formula, case, theory, result
"monoclinic (P21/c) Hf0.5Zr0.5O2 with Y on 3.12% of the cation sites, Ga on 3.12% of the cation sites and compensating vacancies on 1.56% of the O sites", "stress-free, one quasi-random Hf15Zr15YGaO63 cell", r²SCAN+rVV10, average AIM (Bader) charge of Y 2.24 e; average AIM (Bader) charge of Hf 2.72 e; average AIM (Bader) charge of Zr 2.68 e; average AIM (Bader) charge of Ga 1.99 e; average AIM (Bader) charge of O -1.35 e
polar o-ZrO2 co-doped with cation-site Y (12.5%) and anion-site F (6.25%), "zero external stress, random alloy modelled by one Zr28Y4O60F4 SQS", r²SCAN+rVV10, average AIM (Bader) charge of Y 2.26 e; average AIM (Bader) charge of Zr 2.69 e; average AIM (Bader) charge of O -1.35 e; average AIM (Bader) charge of F -0.82 e